{"formula": "H4Hg2N2BrCl", "sg": "Pmm2", "xc": "DD-r2SCANH", "computed band-gap energy [eV]": 4.5}
{"formula": "MnFeZn4", "sg": "Immm", "case": "strained +1.12% in shear between [100] and [001]", "xc": "HISS", "DOS near EF (about ±0.2 eV) [states/eV per atom]": 0.192, "spin polarization P close to the Fermi level [%]": -20.45, "highest spin magnetic moment among all atomic sites [μ_B]": 4.165}
{"formula": "RbBaAs", "sg": "P-62m", "xc": "DFT-r2SCAN", "incompressibility [GPa]": 25}
{"formula": "MnFeS2", "sg": "P-4m2", "xc": "DFT (LDA)", "DOS near EF (about ±0.2 eV) [states/eV per atom]": 1.100, "mean carrier speed at the Fermi energy [10⁵ m/s]": 2.166, "spin polarization P close to the Fermi level [%]": -26.36, "highest spin magnetic moment among all atomic sites [μ_B]": 0.355}